Computed values

Σ33 (225)[1-10] symmetric tilt grain boundary in CsCl-type IrAl by PBEsol + SOC + Landauer transport (remark: the same calculation in r2SCAN missed its lab check on pure metals' clean boundaries) → specific resistance 10.0 fΩ m², mean electron reflection probability 75.6 %, Landauer conductance per area 0.07533 ×10¹⁵ S/m²
reaction MoO(EtCp)* → MoO* + (EtCp)* on Mo(110) by rev-vdW-DF2 (remark: this method missed its lab check; the saddle has no imaginary mode on a rigid slab) → activation barrier from the adsorbed reactant 0.84 eV
substitutional nitrogen on the zirconium sublattice of an unsupported β-ZrNCl monolayer by HSE06 → most stable charge with Fermi level in mid gap 1 e, highest stable charge 1 e, lowest stable charge -1 e
amorphous SiO2 with 4.1 OH per nm², etch step (*O)Si(OH)3 + H2O(g) + H2O(g) → *OH + H2O(g) + Si(OH)4(g) (H2O breaking the last Si-O back bond, with a second H2O as the proton's relay; once the site has reacted with 2 H2O), at the Si that starts bonded to O at 1.61, O at 1.61, O at 1.63 and O at 1.65 Å, whose 1.63 Å bond breaks, 1.45 nm² cell by rev-vdW-DF2//r2SCAN+rVV10 (remark: not checked against measurements; one patch of a glass that a learned potential made; one site of one small amorphous model; the surface is metastable, as it has a lower form) → co-adsorption energy of both molecules before reaction (negative if bound) -1.33 eV, reaction energy (from the separated reactants to the separated products) 0.64 eV, reaction energy (from the separated reactants to the adsorbed products, before desorption) -0.86 eV, desorption energy of both gaseous products 1.50 eV
monoclinic ScAl7N8 (Cm), boron interstitial, ordered phase of the alloy by HSE06 (remark: a lower state may be missing; the host's gap may be too narrow; this method missed its lab check) → transition level above valence band (+3/+2) 2.49 eV, transition level below conduction band (+3/+2) 2.89 eV, transition level above valence band (+2/+1) 2.97 eV, transition level below conduction band (+2/+1) 2.40 eV, transition level above valence band (+1/-1) 4.44 eV, transition level below conduction band (+1/-1) 0.94 eV
one N atom replacing one O atom in amorphous In-Zn oxide (In:Zn atomic ratio 1:2), O site coordinated by two Zn (2.00, 2.09 Å) and two In (2.08, 2.09 Å) in the pristine host, Fermi level at CBM, relative to ½N2 and ½O2 by HSE06 (remark: a learned potential made the glass; not checked against measurements, and a related check on crystals missed; a single hole may be bound too weakly; one site in one model; may include the glass's own relaxation; includes a lasting rearrangement of the glass) → formation energy (charge 0) 4.66 eV
dissociative electron capture by gaseous WFCl to give WF⁻ and atomic chlorine by PBE0-D3(BJ)//ωB97X-D3(BJ) (remark: not checked against measurements; a ground state's spin is unsure) → thermochemical threshold energy at 0 K 3.53 eV
the gas-phase ligand exchange MoH2Cp2 + Al(C2H5)3 → MoH(C2H5)Cp2 + AlH(C2H5)2 by transition-state theory with Eckart tunneling on PBE0-D3(BJ)//ωB97X-D3(BJ) (remark: not checked against measurements) → log10 of the rate constant in cm³ molecule⁻¹ s⁻¹ (100 °C, high-pressure limit) -35.9, log10 of the rate constant in cm³ molecule⁻¹ s⁻¹ (200 °C, high-pressure limit) -31.8, log10 of the rate constant in cm³ molecule⁻¹ s⁻¹ (300 °C, high-pressure limit) -29.0, log10 of the rate constant in cm³ molecule⁻¹ s⁻¹ (400 °C, high-pressure limit) -27.0
NH3/Ir(111) (methylcyclopentadienyl precoverage 1.2 nm⁻²), lateral cell area: 1.61 nm² by optB88-vdW//rev-vdW-DF2 (remark: the same calculation in rev-vdW-DF2 missed its lab check on clean surfaces; the clean surface's cell may differ in width) → change in adsorption energy from the clean surface (positive if weaker) 0.23 eV
an adlayer of NH on Ni(111), 0.85 nm² cell by optB88-vdW//rev-vdW-DF2 (remark: not checked against measurements; the surface itself rearranges; lies above a mixture of thinner and denser layers in rev-vdW-DF2) → mean formation energy per adsorbate (10.6 per nm², against NH3(g) and H2(g)) 0.25 eV
the aqueous cleavage of the Ge-Ge bond of GeH2(GeH3)-GeH3 (a cluster model of germanium) by NH3, 3 further explicit waters, etchant at 1 mol/L, an alternative to the lowest path found, direct path with no adduct by r2SCAN-D4/SMD//B3LYP-D4 (remark: this method missed its lab check; rough, as a constrained structure stands in for a saddle; ωB97M-V's barriers for Ge and SiGe are far above those from measured etch rates) → Gibbs energy barrier at 25 °C (largest rise from the reactants or any minimum reached first) 149.6 kJ/mol
gas-phase dissociative electron attachment e⁻ + n-C3F7OCH3 → n-C3F7⁻ + OCH3, parent molecule: heptafluoropropyl methyl ether by r2SCAN-D4//ωB97X-D3(BJ) (remark: not checked against measurements) → thermochemical threshold energy at 0 K 2.18 eV
one Sb atom on free-standing graphene with a divacancy rebuilt as three pentagons and three heptagons by RPBE on r2SCAN+rVV10 geometries (remark: the same calculation in r2SCAN+rVV10 missed its lab check) → binding energy (at its deepest site, against the free atom, positive if bound) 0.26 eV, energy relative to the free atom (at the transition state for passing through) 5.83 eV, energy relative to an adatom on the pristine sheet (at its deepest site) -0.34 eV, energy relative to an adatom on the pristine sheet (at the transition state for passing through) 5.75 eV
gaseous WPhF5⁺, doublet, rearranged, cation of: pentafluoro(phenyl)tungsten by ωB97X-D3(BJ) → Hirshfeld charge on the W atom 1.06 e, least positive Hirshfeld charge on one F atom -0.11 e, most positive Hirshfeld charge on one F atom 0.01 e, Hirshfeld spin population on the W atom 0.78, lowest Hirshfeld spin population on one F atom 0.01, highest Hirshfeld spin population on one F atom 0.08
amorphous InGaZnO4, O atom (bonded to 2 In and 2 Zn; 3.25 Å from the defect) at an O vacancy (charge 0; the missing O was bonded to 1 In and 3 Zn; nearest metals Zn at 1.6 Å, In at 1.7 Å, Zn at 1.8 Å, Zn at 2.8 Å and Zn at 3.3 Å) by r²SCAN (remark: not checked against measurements; a learned potential made the glass; includes a lasting rearrangement of the glass; with the core hole its sign may differ) → initial-state O 1s binding-energy shift (relative to its element's mean in the defect-free film) 0.02 eV, initial-state O 1s binding-energy shift (relative to the same atom without the defect) -0.13 eV
fivefold site of ScF3(100), top Sc atom (originally bonded to 5 F) carrying 1 Me2amd (the surface has 1 F fewer; Me2amd = N,N'-dimethylacetamidinate), A = 1.62 nm² per surface cell by r2SCAN+rVV10 → Bader charge of the Sc atom 2.25 e, total Bader charge of the ligands -0.54 e, outward displacement of the Sc atom 0.09 Å, length of the Sc atom's shortest bond to the surface 2.03 Å, number of the Sc atom's remaining bonds to the surface 5
bare (-111) surface of monoclinic HfO2, band of the antisymmetric deformation of CH3 bonded to N (the lower in wavenumber of 2 such; 2 modes per cell) at the reacting site after the step SiMe3(NMe2) → SiMe3* + NMe2*, A_cell = 1.3 nm² by PBEsol (remark: not checked against measurements; the product may have lower forms; rough, from few k-points) → infrared intensity (per cell, summed over both in-plane directions) 11 km/mol
Si (silicon), substitutional arsenic atom complexed with a nitrogen interstitial, charge +1, spin 1/2, about C1 symmetry, nucleus: Si with 1 N at 1.74 Å, 2 Si at 2.33 to 2.46 Å and 1 As at 2.40 Å, 2.98 Å from the atom with the most spin by DD-PBE0 on HSE06 geometries (remark: this charge is never the stable one) → net spin on the atom (in its Voronoi cell) 0.017 electrons
Cu (Fm-3m), cleavage through a sheet of Y on Cu sites in the (111) plane, 4.52 Y per nm² or 1 per 4 primitive cells of the plane, neutral cell, cut between atomic planes 2.06 Å apart by PBEsol on rescaled r2SCAN geometries (remark: not checked against measurements) → change in the rigid work of separation per Y atom (from the pure crystal's) -1.44 eV, peak traction (in rigid separation, estimated at r2SCAN's peak opening) 11.8 GPa, relative change in the peak traction (from the pure crystal's, estimated at r2SCAN's peak opening) -50.2 %
cubic Au (gold) (Fm-3m), slip by 1/2[1-10] on (111) by PBEsol on r2SCAN geometries (remark: not checked against measurements) → unstable stacking fault energy (also relaxed sideways) 90.7 mJ/m²
initially bare amorphous Al2O3 surface at an adsorbed HCl coverage of 0.9 nm⁻², reaction HCl(g) → HCl(surface, split or whole), A = 1.11 nm² per surface cell by RPBE//r2SCAN+rVV10 (remark: not checked against measurements; a rebuilt layer, which a real surface needn't reach; one patch of a glass that a learned potential made) → mean reaction energy (from zero up to this coverage) -2.06 eV
reaction Al(Me-amd)(CH3)2* → Al(Me-amd)(CH3)* + CH3* on Ru(10-11), Me-amd: N,N'-dimethylacetamidinate by r2SCAN+rVV10//rev-vdW-DF2 (remark: this method puts whole depositions too far uphill) → reaction energy (each species adsorbed separately) -0.85 eV
gas-phase silylation Cu(acac)2 + Si2H6 → Cu(SiH3)(acac) + SiH3OC(CH3)(CHC(CH3)(O)), acac: acetylacetonate by ωB97M-V//ωB97X-D3(BJ) (remark: not checked against measurements) → activation enthalpy at 298 K (from separated reactants, doublet path) 118.8 kJ/mol
Pb2ZrTiO6 (R3m), interstitial Ru, in the growth that favours it most, with chemical potentials relative to the elements of 0 eV for Ru by r2SCAN with HSE06 band edges (remark: a lower state may be missing; an unsure finite-size correction; not checked against measurements) → formation energy with Fermi level at valence band top (charge +5) -5.32 eV
pristine TiN(100), reaction [C5H7O2]* + Zr(NMe2)4 → NMe2* + [C5H7O2]Zr(NMe2)3* (Zr(NMe2)4 = tetrakis(dimethylamido)zirconium) at a full inhibitor layer of acetylacetone (enol) (bound by Hacac → C5H7O2* + ½ H2; 3.4 per nm²), less one molecule per cell,, 1.78 nm² periodic slab, gas held at 10 Pa by transition-state theory on optB88-vdW//r2SCAN+rVV10 (remark: not checked against measurements; other bonds change too; the product can fall back, so it assumes a further step that takes 1 s; with estimated vibrations) → log10 of the net rate per site in s⁻¹, ignoring competing reactions (150 °C) -15.7, log10 of the net rate per site in s⁻¹, ignoring competing reactions (250 °C) -16.4, log10 of the net rate per site in s⁻¹, ignoring competing reactions (350 °C) -17.0
c-boron arsenide, molybdenum interstitial, under the most favourable growth conditions for the dopant, Δμ_Mo = -0.86 eV relative to the elemental phase by r2SCAN with HSE06 band edges (remark: a lower state may be missing; not checked against measurements) → formation energy with Fermi level at valence band top (charge +2) 5.55 eV, formation energy with Fermi level at valence band top (charge +1) 5.63 eV, formation energy with Fermi level at valence band top (charge 0) 6.20 eV, formation energy with Fermi level at valence band top (charge -1) 8.34 eV, formation energy with Fermi level in mid gap 6.20 eV
S_W in free-standing monolayer 2H-WS2 under 2% biaxial compressive strain by r2SCAN+rVV10 + SOC (remark: an unsure charge correction; such values missed their lab check) → transition level above valence band (-1/-2) 2.34 eV, transition level below conduction band (-1/-2) -0.58 eV, transition level relative to the vacuum level (-1/-2) -3.32 eV
reaction Al(acac)(CH3)* → Al(CH3)* + acac* on Al-terminated RuAl(100), acac: acetylacetonate by harmonic transition-state theory on rev-vdW-DF2 (remark: this method missed its lab check on barriers) → log10 of the forward rate constant in s⁻¹ (200 °C) -7.9, log10 of the forward rate constant in s⁻¹ (300 °C) -3.7, log10 of the forward rate constant in s⁻¹ (400 °C) -0.8, log10 of the backward rate constant in s⁻¹ (300 °C, per site at unit coverages) 12.5
surface-bound Si2H6 on silicon-terminated NiSi2(111) by detailed balance with unit sticking on rev-vdW-DF2 (remark: this method missed its lab check on binding energies) → log10 of the desorption rate constant in s⁻¹ (200 °C) 11.8, log10 of the desorption rate constant in s⁻¹ (300 °C) 12.3, log10 of the desorption rate constant in s⁻¹ (400 °C) 12.6
gaseous Fe(OAc)2 by r2SCAN-D4//PBE0-D3(BJ) → energy of the triplet relative to the quintet 27.0 kJ/mol
β-Si3N4(0001) with 6.0 OH/nm² and 6.0 NH/nm², reaction Mo(cht)(CO)3 → Mo(cht)(CO)2* + CO (Mo(cht)(CO)3 = tricarbonyl(cycloheptatriene)molybdenum), slab cell with a surface area of 1.50 nm² by r2SCAN+rVV10 (remark: not checked against measurements; the slab has a lower form) → reaction energy (from the separated reactants to the adsorbed products) 0.39 eV, reaction energy (from the separated reactants to the separated products) 0.57 eV, desorption energy of the gaseous product 0.19 eV
cubic diamond (carbon), ruthenium interstitial by r²SCAN → Bader charge of the Ru atom (defect charge +2) 0.83 e, Bader charge of the Ru atom (defect charge +1) 0.82 e, Bader charge of the Ru atom (defect charge -1) 0.71 e